amorphous In-Ga-Zn oxide (In:Ga:Zn = 1:1:2), O atom (neighbours Zn at 1.88 Å (which has 3 O), Zn at 1.98 Å (4 O), Zn at 2.07 Å (4 O), In at 2.17 Å (6 O); 3.48 Å from the defect) at an O vacancy holding one H (charge -1; as H on metal; the missing O was bonded to 2 In and 2 Zn; nearest metals In at 1.7 Å, Zn at 1.9 Å, Zn at 2.0 Å, Zn at 2.6 Å and Zn at 3.3 Å) | r2SCAN (remark: not checked against measurements; a learned potential made the glass; it may ionize in a larger cell; metals trap two of the electrons, and in HSE06 such forms are almost never as stable as charge +1; includes a lasting rearrangement of the glass; without the cell's charged background, about 0.2 eV higher per unit of positive charge; with the core hole its sign may differ) | initial-state O 1s binding-energy shift (relative to its element's mean in the defect-free film): 0.23 eV | initial-state O 1s binding-energy shift (relative to the same atom without the defect): 0.90 eV
glassy In2O3, O atom (bonded to 4 In; to 3 In without the defect; 2.66 Å from the defect) at an O vacancy holding one H (charge +1; as H on metal; the missing O was bonded to 3 In; nearest metals In at 1.6 Å, In at 2.2 Å, In at 2.4 Å, In at 3.1 Å and In at 3.8 Å) | r2SCAN (remark: not checked against measurements; a learned potential made the glass; includes a lasting rearrangement of the glass; without the cell's charged background, about 0.2 eV higher per unit of positive charge; with the core hole its sign may differ) | initial-state O 1s binding-energy shift (relative to its element's mean in the defect-free film): 0.17 eV | initial-state O 1s binding-energy shift (relative to the same atom without the defect): 0.15 eV
amorphous InGaZnO4 generated with a cooling rate of 270 K/ps, O atom (bonded to 2 In and 2 Zn; 3.75 Å from the defect) at interstitial H (charge +1; as a hydroxyl; nearest metals In at 2.6 Å, In at 2.7 Å, In at 2.8 Å, Ga at 2.8 Å and Zn at 2.9 Å) | r2SCAN (remark: not checked against measurements; a learned potential made the glass; includes a lasting rearrangement of the glass; without the cell's charged background, about 0.2 eV higher per unit of positive charge; with the core hole its sign may differ) | initial-state O 1s binding-energy shift (relative to its element's mean in the defect-free film): -0.43 eV | initial-state O 1s binding-energy shift (relative to the same atom without the defect): 0.07 eV
glassy Ga2O3, O atom (bonded to 3 Ga; 3.94 Å from the defect) at an O vacancy (charge 0; the missing O was bonded to 3 Ga; nearest metals Ga at 1.5 Å, Ga at 1.7 Å, Ga at 2.0 Å, Ga at 2.8 Å and Ga at 3.1 Å) | r2SCAN (remark: not checked against measurements; a learned potential made the glass; with the core hole its sign may differ) | initial-state O 1s binding-energy shift (relative to its element's mean in the defect-free film): -0.11 eV | initial-state O 1s binding-energy shift (relative to the same atom without the defect): 0.08 eV
amorphous InGaZnO_x (In/Ga/Zn molar ratio 1/3/2), O atom (bonded to 1 Ga and 2 Zn; 2.00 Å from the defect) at interstitial H (charge +1; as a hydroxyl; nearest metals Ga at 2.5 Å, In at 2.6 Å, Zn at 2.7 Å, Ga at 2.9 Å and Ga at 3.3 Å) | r2SCAN (remark: not checked against measurements; a learned potential made the glass; without the cell's charged background, about 0.2 eV higher per unit of positive charge; with the core hole its sign may differ) | initial-state O 1s binding-energy shift (relative to its element's mean in the defect-free film): -0.41 eV | initial-state O 1s binding-energy shift (relative to the same atom without the defect): 0.30 eV
amorphous InGaZnO_x (In/Ga/Zn molar ratio 4/1/1), O atom (bonded to 2 In and 2 Zn; 3.50 Å from the defect) at interstitial H (charge -1; as a hydroxyl; nearest metals In at 2.3 Å, Zn at 2.4 Å, In at 2.6 Å, In at 2.7 Å and In at 3.4 Å) | r2SCAN (remark: not checked against measurements; a learned potential made the glass; it may ionize in a larger cell; metals trap two of the electrons, and in HSE06 such forms are almost never as stable as charge +1; includes a lasting rearrangement of the glass; without the cell's charged background, about 0.2 eV higher per unit of positive charge; with the core hole its sign may differ) | initial-state O 1s binding-energy shift (relative to its element's mean in the defect-free film): 0.27 eV | initial-state O 1s binding-energy shift (relative to the same atom without the defect): -0.23 eV
amorphous InGaZnO_x (In/Ga/Zn molar ratio 2/1/1), O atom (bonded to 2 In, 1 Ga and 1 Zn; 3.38 Å from the defect) at an O vacancy (charge +2; the missing O was bonded to 2 In, 1 Ga and 1 Zn; nearest metals Zn at 2.2 Å, Ga at 2.4 Å, In at 2.4 Å, In at 2.6 Å and Zn at 3.5 Å) | r2SCAN (remark: not checked against measurements; a learned potential made the glass; without the cell's charged background, about 0.2 eV higher per unit of positive charge; with the core hole its sign may differ) | initial-state O 1s binding-energy shift (relative to its element's mean in the defect-free film): 0.21 eV | initial-state O 1s binding-energy shift (relative to the same atom without the defect): 0.34 eV
amorphous InGaZnO_x (In/Ga/Zn molar ratio 1/3/6), O atom (bonded to 1 In and 3 Zn; 3.45 Å from the defect) at interstitial H (charge -1; as H on metal; nearest metals Ga at 1.7 Å, Zn at 1.8 Å, Ga at 2.2 Å, Ga at 2.6 Å and In at 3.5 Å) | r2SCAN (remark: not checked against measurements; a learned potential made the glass; usually not the lowest form at this charge; without the cell's charged background, about 0.2 eV higher per unit of positive charge; with the core hole its sign may differ) | initial-state O 1s binding-energy shift (relative to its element's mean in the defect-free film): -0.04 eV | initial-state O 1s binding-energy shift (relative to the same atom without the defect): -0.07 eV
amorphous In-Zn-O with In:Zn = 2:1, O atom (bonded to 1 In and 3 Zn; 2.92 Å from the defect) at an O vacancy holding one H (charge +1; as H on metal; the missing O was bonded to 2 In and 2 Zn; nearest metals In at 2.1 Å, Zn at 2.2 Å, Zn at 2.6 Å, In at 2.6 Å and Zn at 3.3 Å) | r2SCAN (remark: not checked against measurements; a learned potential made the glass; without the cell's charged background, about 0.2 eV higher per unit of positive charge; with the core hole its sign may differ) | initial-state O 1s binding-energy shift (relative to its element's mean in the defect-free film): 0.01 eV | initial-state O 1s binding-energy shift (relative to the same atom without the defect): -0.16 eV
amorphous In-Zn-O with In:Zn = 1:3, O atom (bonded to 1 In and 3 Zn; 2.95 Å from the defect) at an O vacancy holding one H (charge +1; as H on metal; the missing O was bonded to 1 In and 3 Zn; nearest metals In at 1.9 Å, Zn at 2.0 Å, Zn at 2.0 Å, Zn at 2.3 Å and Zn at 3.4 Å) | r2SCAN (remark: not checked against measurements; a learned potential made the glass; includes a lasting rearrangement of the glass; without the cell's charged background, about 0.2 eV higher per unit of positive charge; with the core hole its sign may differ) | initial-state O 1s binding-energy shift (relative to its element's mean in the defect-free film): 0.15 eV | initial-state O 1s binding-energy shift (relative to the same atom without the defect): 0.03 eV
amorphous In-Ga-Zn oxide (In:Ga:Zn = 5:1:6), O atom (bonded to 2 In and 1 Zn; 3.22 Å from the defect) at interstitial H (charge -1; as H on metal; nearest metals In at 1.8 Å, Zn at 2.2 Å, Zn at 2.5 Å, Zn at 3.2 Å and In at 3.3 Å) | r2SCAN (remark: not checked against measurements; a learned potential made the glass; usually not the lowest form at this charge; without the cell's charged background, about 0.2 eV higher per unit of positive charge; with the core hole its sign may differ) | initial-state O 1s binding-energy shift (relative to its element's mean in the defect-free film): -0.15 eV | initial-state O 1s binding-energy shift (relative to the same atom without the defect): 0.05 eV
amorphous InGaZnO_x (In/Ga/Zn molar ratio 2/1/3), O atom (bonded to 1 In and 3 Zn; 3.70 Å from the defect) at interstitial H (charge -1; as a hydroxyl; nearest metals Zn at 2.4 Å, Ga at 2.5 Å, In at 2.7 Å, In at 2.7 Å and In at 2.7 Å) | r2SCAN (remark: not checked against measurements; a learned potential made the glass; metals trap two of the electrons, and in HSE06 such forms are almost never as stable as charge +1; includes a lasting rearrangement of the glass; without the cell's charged background, about 0.2 eV higher per unit of positive charge; with the core hole its sign may differ) | initial-state O 1s binding-energy shift (relative to its element's mean in the defect-free film): 0.43 eV | initial-state O 1s binding-energy shift (relative to the same atom without the defect): -0.06 eV
amorphous InGaZnO_x (In/Ga/Zn molar ratio 4/2/3), O atom (bonded to 4 In; 2.63 Å from the defect) at an O vacancy (charge 0; the missing O was bonded to 3 In and 1 Zn; nearest metals In at 1.7 Å, In at 2.1 Å, Zn at 2.4 Å, In at 2.7 Å and Zn at 3.1 Å) | r2SCAN (remark: not checked against measurements; a learned potential made the glass; it may ionize in a larger cell; with the core hole its sign may differ) | initial-state O 1s binding-energy shift (relative to its element's mean in the defect-free film): 0.03 eV | initial-state O 1s binding-energy shift (relative to the same atom without the defect): 0.20 eV
amorphous In-Ga-O with In:Ga = 1:1, O atom (bonded to 1 In and 2 Ga; 2.25 Å from the defect) at interstitial H (charge -1; as H on metal; nearest metals Ga at 1.7 Å, Ga at 2.2 Å, In at 2.3 Å, In at 2.9 Å and Ga at 3.1 Å) | r2SCAN (remark: not checked against measurements; a learned potential made the glass; usually not the lowest form at this charge; includes a lasting rearrangement of the glass; without the cell's charged background, about 0.2 eV higher per unit of positive charge; with the core hole its sign may differ) | initial-state O 1s binding-energy shift (relative to its element's mean in the defect-free film): -0.23 eV | initial-state O 1s binding-energy shift (relative to the same atom without the defect): -0.16 eV
amorphous In-Ga-O with In:Ga = 3:1, O atom (bonded to 3 In and 1 Ga; 2.38 Å from the defect) at an O vacancy holding two H (charge +2; as one H on metal and a hydroxyl; the missing O was bonded to 1 In and 2 Ga; nearest metals Ga at 1.7 Å, Ga at 2.2 Å, In at 2.4 Å, In at 3.2 Å and Ga at 3.4 Å) | r2SCAN (remark: not checked against measurements; a learned potential made the glass; includes a lasting rearrangement of the glass; without the cell's charged background, about 0.2 eV higher per unit of positive charge; with the core hole its sign may differ) | initial-state O 1s binding-energy shift (relative to its element's mean in the defect-free film): 0.20 eV | initial-state O 1s binding-energy shift (relative to the same atom without the defect): 0.46 eV
amorphous InGaZnO_x (In/Ga/Zn molar ratio 3/1/1), O atom (bonded to 2 In, 1 Ga and 1 Zn; 3.49 Å from the defect) at an O vacancy holding two H (charge +2; as one H on metal and a hydroxyl; the missing O was bonded to 3 In; nearest metals In at 1.8 Å, In at 2.5 Å, In at 2.7 Å, Zn at 3.3 Å and In at 3.5 Å) | r2SCAN (remark: not checked against measurements; a learned potential made the glass; without the cell's charged background, about 0.2 eV higher per unit of positive charge; with the core hole its sign may differ) | initial-state O 1s binding-energy shift (relative to its element's mean in the defect-free film): -0.22 eV | initial-state O 1s binding-energy shift (relative to the same atom without the defect): -0.17 eV